trigonal CHfSnTa [P-3m1] by DFT (r2SCAN) → magnitude of e²qQ/h at the Ta site 185 MHz, highest nuclear quadrupole resonance frequency of tantalum 39.7 MHz, zz component of the Sn electric-field-gradient tensor in its principal axis system -25.0 ×10²¹ V/m², Sn quadrupolar asymmetry parameter η_Q 0.00
BaMnSi3O9 [P-6c2] by r2SCAN+U → magnitude of e²qQ/h at the Mn site 1.82 MHz, highest nuclear quadrupole resonance frequency of manganese 0.546 MHz, zz component of the Si electric-field-gradient tensor in its principal axis system 3.10 ×10²¹ V/m², Si quadrupolar asymmetry parameter η_Q 0.50
Cs2LiTlBi2 [Ibam] by r2SCAN+rVV10 → magnitude of e²qQ/h at the Bi site 645 MHz, highest nuclear quadrupole resonance frequency of bismuth 107 MHz
tetragonal Ga2LaZn2 [I4/mmm] by DFT (r2SCAN) → magnitude of e²qQ/h at the Zn site 10.4 MHz, highest nuclear quadrupole resonance frequency of zinc 3.12 MHz, zz component of the Ga electric-field-gradient tensor in its principal axis system 1.89 ×10²¹ V/m², Ga quadrupolar asymmetry parameter η_Q 0.00, magnitude of e²qQ/h at the Ga site 7.81 MHz, highest nuclear quadrupole resonance frequency of gallium 3.91 MHz
monoclinic AsBi2SSr6 [P21/c] by r2SCAN+rVV10 → magnitude of e²qQ/h at the As site 40.3 MHz, highest nuclear quadrupole resonance frequency of arsenic 22.4 MHz, zz component of the S electric-field-gradient tensor in its principal axis system -1.91 ×10²¹ V/m², S quadrupolar asymmetry parameter η_Q 0.86, magnitude of e²qQ/h at the S site 3.21 MHz, highest nuclear quadrupole resonance frequency of sulfur 1.79 MHz
Mg(BF4)F [C2/c] by DFT (r2SCAN) → magnitude of e²qQ/h at the B site 0.121 MHz, highest nuclear quadrupole resonance frequency of boron 0.067 MHz
monoclinic Al2Ca6O [C2/m] by DFT (r2SCAN) → magnitude of e²qQ/h at the O site 0.542 MHz, highest nuclear quadrupole resonance frequency of oxygen 0.162 MHz
MgZn17In [R3m] by DFT (r2SCAN) → magnitude of e²qQ/h at the In site 116 MHz, highest nuclear quadrupole resonance frequency of indium 19.3 MHz